Simulation summary

formula; system; functional; remark; result
clean Ru(0001); "reaction Hf(NMe2)4 → C8H23HfN4* + H* (by C-H scission; Hf(NMe2)4 = tetrakis(dimethylamido)hafnium) at a full inhibitor layer of ethanethiol (bound by EtSH → C2H5S* + ½ H2; 6.3 per nm²), surface cell area 1.57 nm²"; optB88-vdW//r2SCAN+rVV10; not checked against measurements; "transition-state energy (relative to the separated reactants) 2.03 eV; activation barrier (from the adsorbed state) 2.81 eV; shift of the transition-state energy by the inhibitor (inhibited less uninhibited surface, each at its best site) 4.76 eV"
bare TiN(100); "reaction MoCl5 → MoCl4* + Cl* at a full inhibitor layer of butanal (bound by butanal → C4H7O* + ½ H2; 5.6 per nm²), 1.78 nm² cell"; rev-vdW-DF2//r2SCAN+rVV10; "not checked against measurements; from a constrained structure, not a true saddle; the inhibitors move aside, over an unknown barrier; the top may be a constrained point on the way into the layer"; "transition-state energy (relative to the separated reactants) -0.39 eV; shift of the transition-state energy by the inhibitor (inhibited less uninhibited surface, each at its best site) 4.44 eV"
methylated amorphous SiO₂ as a model for SiOCH, with 2.8 Si–CH₃ nm⁻² and 1.4 OH nm⁻²; "reaction O-H* + Ru(EtCp)2 → O-Ru(EtCp)* + EtCpH (Ru(EtCp)2 = bis(ethylcyclopentadienyl)ruthenium) at a full inhibitor layer of benzoic acid (bound by PhCOOH + OH* → C7H5O2* + H2O; 0.7 per nm²), surface cell area 1.45 nm²"; optB88-vdW//r2SCAN+rVV10; "not checked against measurements; an unconfirmed saddle; one patch of a glass that a learned potential made; the slab may have a lower form"; "transition-state energy (relative to the separated reactants) 1.20 eV; activation barrier (from the adsorbed state) 2.31 eV; shift of the transition-state energy by the inhibitor (inhibited less uninhibited surface, each at its best site) 0.39 eV"
clean Mo(110); "reaction Mo(CO)6 → Mo(CO)5* + CO* at a full inhibitor layer of trimethoxy(propyl)silane (bound by Si(nPr)(OMe)3 → SiC5H13O2* + CH2O* + ½ H2; 2.0 per nm²), less one molecule per cell,, surface cell area 1.54 nm²"; r2SCAN+rVV10; "not checked against measurements; from a constrained structure, not a true saddle; the inhibitors move aside, over an unknown barrier"; "transition-state energy (relative to the separated reactants) -5.59 eV; shift of the transition-state energy by the inhibitor (inhibited less uninhibited surface, each at its best site) -0.28 eV"
clean Cu(111); "reaction [C2H5O]* + HfCl4 → Cl* + [C2H5O]HfCl3 at a full inhibitor layer of ethanol (bound by EtOH → C2H5O* + ½ H2; 4.7 per nm²), surface cell area 1.48 nm²"; r2SCAN+rVV10; "not checked against measurements; a lower path may exist; the top may be a constrained point on the way into the layer"; transition-state energy (relative to the separated reactants) -0.05 eV
clean W(110); "reaction [C5H7O2]* + MoOCl4 → Cl* + [C5H7O2]MoOCl3* at a full inhibitor layer of acetylacetone (enol) (bound by Hacac → C5H7O2* + ½ H2; 2.7 per nm²), surface cell area 1.48 nm²"; rev-vdW-DF2//r2SCAN+rVV10; "not checked against measurements; other bonds change too; the top may be a constrained point on the way into the layer"; transition-state energy (relative to the separated reactants) -0.73 eV
a-Al₂O₃ with a surface OH coverage of 7.2 per nm²; "reaction [C6H5S]* + MoCl5 → Cl* + [C6H5S]MoCl4 at a full inhibitor layer of benzenethiol (bound by PhSH + OH* → C6H5S* + H2O; 2.7 per nm²), less one molecule per cell,, surface cell area 1.11 nm²"; optB88-vdW//r2SCAN+rVV10; "not checked against measurements; an unconfirmed saddle; one patch of a glass that a learned potential made; the slab has a lower form"; "transition-state energy (relative to the separated reactants) -1.21 eV; activation barrier (from the adsorbed state) 0.62 eV"
a-Si₃N₄ surface bearing 4.3 NH₂ groups and 4.3 NH groups per nm²; "reaction N-H* + Ru(tmm)(CO)3 → N-Ru(CO)3(tmm·H)* (Ru(tmm)(CO)3 = tricarbonyl(trimethylenemethane)ruthenium) at a full inhibitor layer of benzotriazole (bound by benzotriazole + NH2* → C6H4N3* + NH3; 3.4 per nm²), less one molecule per cell,, surface cell area 1.16 nm²"; optB88-vdW//r2SCAN+rVV10; "not checked against measurements; from a constrained structure, not a true saddle; its edge-sharing tetrahedra may be unusually reactive; one patch of a glass that a learned potential made; the slab has a lower form; the true top may be higher"; "transition-state energy (relative to the separated reactants) 0.37 eV; activation barrier (from the adsorbed state) 1.31 eV; shift of the transition-state energy by the inhibitor (inhibited less uninhibited surface, each at its best site) 0.24 eV"
amorphous HfO2 with 6.7 OH per nm²; "reaction O-H* + HfCl4 → O-HfCl3* + HCl at a full inhibitor layer of (dimethylamino)trimethylsilane (bound by SiMe3(NMe2) + H* → SiC3H9* + C2H7N; 2.5 per nm²), 1.19 nm² cell"; r2SCAN+rVV10; "not checked against measurements; one patch of a glass that a learned potential made"; "transition-state energy (relative to the separated reactants) -0.29 eV; activation barrier (from the adsorbed state) 0.98 eV; shift of the transition-state energy by the inhibitor (inhibited less uninhibited surface, each at its best site) 1.36 eV; reaction energy (from the separated reactants to the adsorbed products) -0.53 eV; reaction energy (from the separated reactants to the separated products) -0.33 eV"